Within r2SCAN, Ru2PbSrO6 in I4/mmm is found to have a net magnetic moment μ of 0.40 μB/atom.